amorphous In-Ga-Zn oxide (In:Ga:Zn = 3:1:1), O atom (bonded to 3 In; 3.30 Å from the defect) at an O vacancy (charge 0; the missing O was bonded to 1 In and 2 Ga; nearest metals In at 1.4 Å, Ga at 1.8 Å, Ga at 2.3 Å, In at 3.5 Å and In at 3.5 Å) by r2SCAN (remark: such values missed their lab check; a learned potential made the glass; it may ionize in a larger cell) => ¹⁷O quadrupolar coupling constant C_Q 3.66 MHz, EFG asymmetry parameter η 0.51
monoclinic HfO$_2$, pair made of a Cu interstitial defect and a S-for-O substitution ($\mathrm{Cu_{i}}$–$\mathrm{S_{O}}$), charge +2, spin 1/2, on the O site with 3 Hf at a mean 2.08 Å, about C1 symmetry, nucleus: Hf with 7 O at 2.06 to 2.21 Å and 1 Cu at 2.61 Å, 2.61 Å from the atom with the most spin by HSE06 (remark: hardly checked against measurements for such a metal; the isotropic part lacks core polarization) => ¹⁷⁷Hf HFC principal value A$_{ii}$ (lowest in magnitude) -4.26 MHz, ¹⁷⁷Hf principal hyperfine coupling constant (middle by magnitude) -4.59 MHz, largest-magnitude principal value of the ¹⁷⁷Hf hyperfine tensor -5.16 MHz
RuSi in Pm$\bar{3}$m, Ta-for-Si substitution (TaSi) by r2SCAN => net Bader charge of tantalum 1.48 e, atomic magnetic moment of tantalum 0 Bohr magnetons, relaxation volume ΔV$_{rel}$ 7.9 Å3, d$_{min}$(Ta-Ru) 2.58 Å, d$_{min}$(Ta-Si) 2.93 Å
N_O defect near the interface between amorphous HfO$_2$ and the amorphous InGa$_3$Zn$_2$O$_8$ beneath it, a-HfO$_2$ side, 1.1 Å from interface 1, site with 3 Hf nearest neighbors by HISS (remark: one site in one model; a metastable level in HSE06; includes a wider rearrangement of the stack; not converged with the cell's size; the same calculation in HSE06 missed its lab check) => +4/+3 CTL referenced to the VBM of amorphous InGa$_3$Zn$_2$O$_8$ 3.43 eV, +3/+2 CTL referenced to the VBM of amorphous InGa$_3$Zn$_2$O$_8$ 3.33 eV, +2/+1 CTL referenced to the VBM of amorphous InGa$_3$Zn$_2$O$_8$ 3.01 eV, +1/0 CTL referenced to the VBM of amorphous InGa$_3$Zn$_2$O$_8$ 2.90 eV